DFT results

Compound & Symmetry & Case & Theory & E_f [eV] \\
\hline
As5 In6 Sb1 & #5 & neutral As vacancy (site 3 of 5), 36-site supercell, all Δμ = 0 relative to the elemental phases & DFT-PBEsol & 2.36 \\